Computed values

- α-cristobalite SiO2(101) surface with 4.9 single silanol groups/nm², reaction O-H* + Si(NMe2)4 → O-Si(NMe2)3* + HNMe2 (first ligand exchange), cell area 1.63 nm²: HSE06-D3(BJ)//r²SCAN+rVV10 (remark: not checked against measurements) adsorption energy before reaction (negative if bound) -1.00 eV, reaction energy (from the separated reactants to the separated products) -1.35 eV, reaction energy (from the separated reactants to the separated products, at the best site found) -1.43 eV, reaction energy (from the separated reactants to the adsorbed products, before desorption) -1.65 eV, desorption energy of the gaseous product 0.30 eV